Simulation summary

With r2SCAN, we obtain for tetragonal niobium boride (Nb3B2) in P4/mbm a unscreened plasma energy of free electrons of 4.69 eV, a least unscreened plasma energy over polarisations of 4.25 eV, a lowest plasmon of 22.63 eV, a sunlight absorbed by an opaque piece of 42 %, a daylight through a 10 nm film of 19 % and a width of hyperbolic range of 0.00 eV.
With r2SCAN, we obtain for orthorhombic holmium palladium germanide (HoPd2Ge) in Pnma a unscreened plasma energy of free electrons of 2.40 eV, a least unscreened plasma energy over polarisations of 2.01 eV, a lowest plasmon of 13.48 eV, a sunlight absorbed by an opaque piece of 46 %, a daylight through a 10 nm film of 23 % and a width of hyperbolic range of 0.00 eV.
With r2SCAN, we obtain for LaCu2In5 in Immm a unscreened plasma energy of free electrons of 4.48 eV, a least unscreened plasma energy over polarisations of 3.73 eV, a lowest plasmon of 11.77 eV, a plasmonic quality −ε1/ε2 at 633 nm of 0.36, a sunlight absorbed by an opaque piece of 32 % and a daylight through a 10 nm film of 15 %.
Calculations on tetragonal intermetallic CaY2Cu in P4/mmm with r2SCAN yield a unscreened plasma energy of free electrons of 2.92 eV, a least unscreened plasma energy over polarisations of 2.78 eV, a lowest plasmon of 11.25 eV, a plasmonic quality −ε1/ε2 at 633 nm of 0.52, a sunlight absorbed by an opaque piece of 41 % and a daylight through a 10 nm film of 40 %.
Calculations on CaSbS3 in Pnma with r2SCAN yield a unscreened plasma energy of free electrons of 2.39 eV, a least unscreened plasma energy over polarisations of 1.47 eV, a lowest plasmon of 18.20 eV, a sunlight absorbed by an opaque piece of 66 %, a daylight through a 10 nm film of 49 % and a width of hyperbolic range of 0.00 eV.
Calculations on WMoNi4 in Pmmm with r2SCAN yield a unscreened plasma energy of free electrons of 5.22 eV, a least unscreened plasma energy over polarisations of 3.68 eV, a lowest plasmon of 14.42 eV, a sunlight absorbed by an opaque piece of 37 %, a daylight through a 10 nm film of 12 % and a width of hyperbolic range of 0.00 eV.
With r2SCAN+U, we obtain for cubic bismuth copper oxide (BiCu3O4) in Pm-3n a unscreened plasma energy of free electrons of 1.94 eV, a lowest plasmon of 1.10 eV, a width of clear window above plasmon of 0.00 eV, a sunlight absorbed by an opaque piece of 75 %, a daylight through a 10 nm film of 79 % and a mean interband ε2 from 800 to 2500 nm of 3.1.
With r2SCAN, we obtain for hexagonal scandium palladium zinc germanide (Sc3PdZn3Ge2) in P-62m a unscreened plasma energy of free electrons of 2.93 eV, a least unscreened plasma energy over polarisations of 2.54 eV, a lowest plasmon of 14.80 eV, a sunlight absorbed by an opaque piece of 49 %, a daylight through a 10 nm film of 25 % and a width of hyperbolic range of 0.01 eV.
Calculations on tetragonal intermetallic ZrNb2 in I4/mmm with r2SCAN yield a unscreened plasma energy of free electrons of 5.56 eV, a least unscreened plasma energy over polarisations of 4.52 eV, a lowest plasmon of 9.82 eV, a plasmonic quality −ε1/ε2 at 633 nm of 0.34, a sunlight absorbed by an opaque piece of 33 % and a daylight through a 10 nm film of 22 %.
Calculations on tetragonal intermetallic CaY5Ru4 in P4/mmm with r2SCAN yield a unscreened plasma energy of free electrons of 4.54 eV, a least unscreened plasma energy over polarisations of 4.04 eV, a lowest plasmon of 11.43 eV, a plasmonic quality −ε1/ε2 at 633 nm of 0.18, a sunlight absorbed by an opaque piece of 43 % and a daylight through a 10 nm film of 38 %.
With r2SCAN, we obtain for tetragonal intermetallic La4IrIn3 in P4/mmm a unscreened plasma energy of free electrons of 3.68 eV, a least unscreened plasma energy over polarisations of 2.57 eV, a lowest plasmon of 11.56 eV, a plasmonic quality −ε1/ε2 at 633 nm of 0.13, a sunlight absorbed by an opaque piece of 40 % and a daylight through a 10 nm film of 24 %.
Calculations on orthorhombic KTlAsSe3 in Pmmn with r2SCAN+rVV10 yield a unscreened plasma energy of free electrons of 2.55 eV, a least unscreened plasma energy over polarisations of 0.19 eV, a lowest plasmon of 1.66 eV, an interband onset of 0.51 eV, a width of clear window above plasmon of 0.06 eV and a sunlight absorbed by an opaque piece of 69 %.
With r2SCAN, we obtain for monoclinic palladium copper phosphide (Pd8CuP2) in C2/m a unscreened plasma energy of free electrons of 4.12 eV, a least unscreened plasma energy over polarisations of 3.80 eV, a lowest plasmon of 15.73 eV, a plasmonic quality −ε1/ε2 at 633 nm of 0.25, a sunlight absorbed by an opaque piece of 38 % and a daylight through a 10 nm film of 26 %.
Calculations on tetragonal intermetallic Ba2Pt4CuZn3 in P-4m2 with r2SCAN yield a unscreened plasma energy of free electrons of 3.47 eV, a least unscreened plasma energy over polarisations of 2.61 eV, a lowest plasmon of 20.53 eV, a plasmonic quality −ε1/ε2 at 633 nm of 0.10, a sunlight absorbed by an opaque piece of 43 % and a daylight through a 10 nm film of 32 %.
With r2SCAN, we obtain for tetragonal intermetallic NbAgAu in P4/nmm a unscreened plasma energy of free electrons of 5.33 eV, a least unscreened plasma energy over polarisations of 3.81 eV, a lowest plasmon of 10.61 eV, a plasmonic quality −ε1/ε2 at 633 nm of 0.31, a sunlight absorbed by an opaque piece of 31 % and a daylight through a 10 nm film of 22 %.
With r2SCAN+rVV10, we obtain for In2Sn3Bi2 in Pnnm a unscreened plasma energy of free electrons of 5.25 eV, a least unscreened plasma energy over polarisations of 4.08 eV, a lowest plasmon of 13.22 eV, a plasmonic quality −ε1/ε2 at 633 nm of 1.4, a sunlight absorbed by an opaque piece of 17 % and a daylight through a 10 nm film of 13 %.
Calculations on Re3Ge7 in Cmcm with r2SCAN yield a unscreened plasma energy of free electrons of 1.37 eV, a least unscreened plasma energy over polarisations of 1.00 eV, a lowest plasmon of 20.45 eV, an interband onset of 0.39 eV, a sunlight absorbed by an opaque piece of 53 % and a daylight through a 10 nm film of 22 %.
With r2SCAN, we obtain for orthorhombic intermetallic La2CuAu in Amm2 a unscreened plasma energy of free electrons of 3.63 eV, a least unscreened plasma energy over polarisations of 3.57 eV, a lowest plasmon of 11.62 eV, a plasmonic quality −ε1/ε2 at 633 nm of 0.78, a sunlight absorbed by an opaque piece of 37 % and a daylight through a 10 nm film of 42 %.
Calculations on cubic intermetallic Y2RuAu in Fm-3m with r2SCAN yield a unscreened plasma energy of free electrons of 5.56 eV, a lowest plasmon of 11.18 eV, a plasmonic quality −ε1/ε2 at 633 nm of 0.26, a sunlight absorbed by an opaque piece of 39 %, a daylight through a 10 nm film of 34 % and a mean interband ε2 from 800 to 2500 nm of 31.
With r2SCAN, we obtain for tetragonal intermetallic V4MnRu3 in P4/mmm a unscreened plasma energy of free electrons of 4.95 eV, a least unscreened plasma energy over polarisations of 3.99 eV, a lowest plasmon of 10.86 eV, a sunlight absorbed by an opaque piece of 38 %, a daylight through a 10 nm film of 14 % and a width of hyperbolic range of 0.00 eV.
With r2SCAN, we obtain for Sc8CN3S3 in R-3m a unscreened plasma energy of free electrons of 3.22 eV, a least unscreened plasma energy over polarisations of 2.38 eV, a lowest plasmon of 15.25 eV, a sunlight absorbed by an opaque piece of 61 %, a daylight through a 10 nm film of 56 % and a width of hyperbolic range of 0.00 eV.
Calculations on rhombohedral tantalum vanadium germanide (Ta2V3Ge) in R-3m with r2SCAN yield a unscreened plasma energy of free electrons of 3.27 eV, a least unscreened plasma energy over polarisations of 3.21 eV, a lowest plasmon of 20.54 eV, a sunlight absorbed by an opaque piece of 39 %, a daylight through a 10 nm film of 16 % and a width of hyperbolic range of 0.00 eV.
With r2SCAN, we obtain for tetragonal intermetallic Mg3Ag2Zn in P4/mmm a unscreened plasma energy of free electrons of 7.76 eV, a least unscreened plasma energy over polarisations of 7.40 eV, a lowest plasmon of 9.10 eV, a plasmonic quality −ε1/ε2 at 633 nm of 1.6, a sunlight absorbed by an opaque piece of 17 % and a daylight through a 10 nm film of 20 %.
Calculations on Ba2Pt2Al in C2/c with r2SCAN yield a unscreened plasma energy of free electrons of 2.16 eV, a least unscreened plasma energy over polarisations of 1.78 eV, a lowest plasmon of 16.56 eV, a plasmonic quality −ε1/ε2 at 633 nm of 0.37, a sunlight absorbed by an opaque piece of 44 % and a daylight through a 10 nm film of 36 %.
With r2SCAN, we obtain for tetragonal lanthanum ruthenium arsenide (LaRu2As2) in I4/mmm a unscreened plasma energy of free electrons of 4.18 eV, a least unscreened plasma energy over polarisations of 3.46 eV, a lowest plasmon of 15.55 eV, a sunlight absorbed by an opaque piece of 50 %, a daylight through a 10 nm film of 23 % and a width of hyperbolic range of 0.00 eV.
Calculations on Y3CuAl5 in P-62m with r2SCAN yield a unscreened plasma energy of free electrons of 3.33 eV, a least unscreened plasma energy over polarisations of 2.89 eV, a lowest plasmon of 14.25 eV, a sunlight absorbed by an opaque piece of 44 %, a daylight through a 10 nm film of 21 % and a width of hyperbolic range of 0.00 eV.
With r2SCAN, we obtain for AgIn5Ga2 in Cmcm a unscreened plasma energy of free electrons of 7.06 eV, a least unscreened plasma energy over polarisations of 6.12 eV, a lowest plasmon of 11.19 eV, a plasmonic quality −ε1/ε2 at 633 nm of 1.9, a sunlight absorbed by an opaque piece of 13 % and a daylight through a 10 nm film of 14 %.
Calculations on Y2TiPt2In3 in Amm2 with r2SCAN yield a unscreened plasma energy of free electrons of 3.61 eV, a least unscreened plasma energy over polarisations of 2.55 eV, a lowest plasmon of 12.83 eV, a plasmonic quality −ε1/ε2 at 633 nm of 0.15, a sunlight absorbed by an opaque piece of 39 % and a daylight through a 10 nm film of 19 %.
Calculations on Pd5PtAl2 in Pbam with r2SCAN yield a unscreened plasma energy of free electrons of 4.81 eV, a least unscreened plasma energy over polarisations of 4.72 eV, a sunlight absorbed by an opaque piece of 38 %, a daylight through a 10 nm film of 15 %, a width of hyperbolic range of 0.00 eV and a mean interband ε2 from 800 to 2500 nm of 26.
With r2SCAN, we obtain for orthorhombic intermetallic AgAu5Zn2 in Immm a unscreened plasma energy of free electrons of 7.46 eV, a least unscreened plasma energy over polarisations of 7.24 eV, a plasmonic quality −ε1/ε2 at 633 nm of 1.4, a sunlight absorbed by an opaque piece of 21 %, a daylight through a 10 nm film of 36 % and a width of hyperbolic range of 0.00 eV.
With r2SCAN, we obtain for SrLaAu10 in Pmmm a unscreened plasma energy of free electrons of 5.14 eV, a least unscreened plasma energy over polarisations of 3.74 eV, a plasmonic quality −ε1/ε2 at 633 nm of 0.71, a sunlight absorbed by an opaque piece of 34 %, a daylight through a 10 nm film of 44 % and a width of hyperbolic range of 0.00 eV.
With r2SCAN+rVV10, we obtain for orthorhombic intermetallic BaGaBi3 in Pmn21 a unscreened plasma energy of free electrons of 3.00 eV, a least unscreened plasma energy over polarisations of 2.67 eV, a lowest plasmon of 10.96 eV, a plasmonic quality −ε1/ε2 at 633 nm of 0.01, a sunlight absorbed by an opaque piece of 43 % and a daylight through a 10 nm film of 27 %.